Computed values

r²SCAN run on TiGeO4 [I-4m2, No. 119], in the unit cell of TiSnO4 (remark: doubtful: two programs disagree under PBEsol) finished: low-frequency dielectric constant = 35.7
r²SCAN run on CaO2 [Pna21, No. 33], under biaxial strain of -3% in the (001) plane, other dimensions fixed finished: low-frequency dielectric constant = 8.1
r²SCAN run on LiIrSe2 [R-3m, No. 166] (remark: doubtful) finished: low-frequency dielectric constant = 39.0
r²SCAN run on K3NaH2O2Cl2 [Pm, No. 6] finished: low-frequency dielectric constant = 6.9
r²SCAN run on InGa2AlAs4 [R3m, No. 160] (remark: doubtful) finished: low-frequency dielectric constant = 13.2
PBEsol run on Sr2CaB2O6 [C2/m, No. 12] finished: low-frequency dielectric constant = 12.7
PBEsol run on Mg2CdZnTe4 [P-4m2, No. 115], 1.5 GPa finished: low-frequency dielectric constant = 9.4
PBEsol run on BaSr2CaO4 [Cmmm, No. 65] finished: low-frequency dielectric constant = 25.0
r²SCAN run on Zn2Sb2O7 [C2/c], on the lattice of Zn2V2O7 finished: low-frequency dielectric constant = 16.9
r2SCAN+D3(BJ)-ATM run on K2CdSnO4 [I-4, No. 82] finished: low-frequency dielectric constant = 10.5
PBEsol run on LiZn2InSe4 [I-42m, No. 121] finished: low-frequency dielectric constant = 9.9
r²SCAN run on Cs2NaAlH6 [Fm-3m, No. 225] finished: low-frequency dielectric constant = 9.0
PBEsol run on SrBa3S4 [P4/mmm, No. 123] finished: low-frequency dielectric constant = 14.5
r²SCAN run on K2SiF2Cl4 [C2/m, No. 12] finished: low-frequency dielectric constant = 5.9
r2SCAN+D3(BJ) run on InGaP2 [Cmmm, No. 65], 1.5 GPa finished: low-frequency dielectric constant = 11.0
PBEsol run on Ca2LaNbO6 [R3] finished: low-frequency dielectric constant = 21.8 [lab value: Ca2LaNbO6 (P21/c): static permittivity 20.6 (ceramic, at 9.4 GHz)]